Computed values

PBEsol on r2SCAN geometries predicts that the I2 stacking fault on (0001) in AlN (space group P63mc, no. 186) (ε⊥ = −3% (tension positive), energies as enthalpies at the resulting constant normal stress) (remark: not checked against measurements) has a planar fault energy of 305 mJ/m².